Computed values

CuPb₂Cs₃F₉ (C2/m)
functional: r²SCAN+U
principal EFG component Vzz at the Pb site: -9.77 ×10²¹ V/m²
ηQ(Pb): 0.46
principal EFG component Vzz at the Cu site: -22.1 ×10²¹ V/m²
ηQ(Cu): 0.01
Cu NQCC (absolute value): 118 MHz
max. NQR freq. (Cu): 58.8 MHz

GaMg₃Sr (P2₁/m)
functional: r²SCAN
elastic stiffness constant C11: 61.8 GPa
elastic stiffness constant C12: 21.1 GPa
elastic stiffness constant C13: 19.3 GPa
elastic stiffness constant C22: 62.5 GPa
elastic stiffness constant C23: 25.7 GPa
elastic stiffness constant C33: 56.4 GPa